Calculated properties

r²SCAN+U run on Cr1 Mn1 Ni1 O4 in Imma, #74 finished: mean atomic volume = 10.5 Å³/atom
r²SCAN+rVV10 run on Cl2 Gd2 Ge1 in P-3m1, #164 finished: ΔHf = -1.91 eV per atom
the Bethe-Salpeter equation (on r²SCAN's bands) run on Ba2 F6 Mg1 in I4/mmm, #139 finished: BSE binding energy of the lowest singlet exciton = 1.276 eV, E(first bright exciton) − E(S1) = 612 meV, total oscillator strength of the lowest bright exciton = 0.57 per nm³, polarization-maximized oscillator strength of the lowest bright excitonic transition = 0.9 per nm³, singlet–triplet exchange splitting of the lowest exciton = 51.8 meV
DFT (r2SCAN) run on hexagonal BaVS3 finished: magnetization M = 0.20 μB per atom
r²SCAN+rVV10 run on Ra2CaCl6 in Fm-3m finished: mean atomic volume = 28.0 Å³/atom
hybrid DFT (HSE06) run on Al1 F6 In2 Na1 in Fm-3m, #225 finished: calculated smallest valence-to-conduction band separation at the same k-point = 4.13 eV
r²SCAN+rVV10 run on Li2 Mn3 Ni1 O8 in R-3m, #166 finished: magnetization M = 0.50 μB per atom [experimental value: LiNi0.5Mn1.5O4 (alloy, spinel): saturation moment per atom 0.469 μB (4.2 K)]
r²SCAN+rVV10 run on CaMnBi2 in P4/nmm finished: theoretical density = 7.71 g/cm³, energy relative to competing phases = -24 meV/atom, atomisation energy per atom = 3.21 eV per atom, DOS at EF = 0.23 per eV per atom
r²SCAN+U run on Mn2 Ni1 O6 Tc1 in P2_1/c, #14 finished: mean atomic volume = 10.3 Å³/atom
hybrid DFT (HSE06) run on Ga1 Li1 Pd1 Ti1 in F-43m, #216 finished: calculated electronic band gap = 1.16 eV
DFT (r2SCAN) run on Hf4 Lu2 O11 in Cm, #8 finished: theoretical density = 10.21 g/cm³, energy relative to competing phases = 66 meV/atom, atomisation energy per atom = 7.61 eV per atom
DFT (r2SCAN) run on Br1 Se1 Ti1 in Pm, #6 finished: calculated electronic band gap = 0.00 eV